PBEsol gives an In atom occupying a Ga lattice site (In_Ga) in a sheet of GaBNP (on 1 of 8 sublattice sites) a substitution energy of 0.9 eV.

r2SCAN predicts that a vanadium atom occupying a Ta lattice site in Ta2GaC MAX phase (on 1 of 16 sublattice sites) has a substitution energy of 0.1 eV.

r2SCAN predicts that an Al atom occupying a Ga lattice site (Al_Ga) in tetragonal Ca3Pt4Ga4 (I-42m, #121) (on 1 of 12 sublattice sites) has a substitution energy of -0.3 eV.

PET-MAD-S 1.6 (machine-learned potential) predicts that P substituting for Si (site 3 of 3) in Si5GeSn4 (I-4m2) (1 in 15) has a substitution energy of 0.0 eV.

LDA predicts that an In atom occupying an Al lattice site (In_Al) (12-fold site) in tetragonal CoAg2Al2 (I4mm, #107) (on 1 of 10 sublattice sites) (remark: doubtful: it includes the strain energy of another functional's geometry) has a substitution energy of 0.5 eV.

SevenNet-0 (machine-learned potential) predicts that a Li atom occupying a Ti lattice site (Li_Ti) in monoclinic ZrTiTe4 (P2/m, #10) (on 1 of 4 sublattice sites) (remark: doubtful: it includes the strain energy of another functional's geometry) has a substitution energy of 0.9 eV.

PET-OMat-S (machine-learned potential) gives a B atom occupying a C lattice site (B_C) (next to 6 Ti) in rhombohedral Ti2Mo2C3 (R-3m, #166) (on 1 of 12 sublattice sites) a substitution energy of 1.1 eV.

HSE06 gives a Zn atom occupying an Ag lattice site (Zn_Ag) in hexagonal Ag2V3S6Te (P-62m, #189) (on 1 of 6 sublattice sites) a substitution energy of -0.4 eV.

LDA predicts that O substituting for N (site 2 of 3) in SrZnC2N4 (P21/m) (1 in 16) (remark: doubtful: it includes the strain energy of another functional's geometry) has a substitution energy of -0.8 eV.

r2SCAN predicts that a Sb atom occupying a P lattice site (Sb_P) (next to 4 In) in tetragonal InGaPAs (P-4m2, #115) (on 1 of 8 sublattice sites) has a substitution energy of 0.8 eV.

MS1 predicts that an Au atom occupying an Ag lattice site (Au_Ag) (site 1 of 3) in rhombohedral Pt3Ag5 (R-3m, #166) (on 1 of 20 sublattice sites) (remark: doubtful: it includes the strain energy of another functional's geometry) has a substitution energy of -0.1 eV.

HSE06 gives an Y atom occupying a Zn lattice site (Y_Zn) (site 4 of 5) in monoclinic CdZn5O6 (Pm, #6) (on 1 of 10 sublattice sites) a substitution energy of -3.3 eV.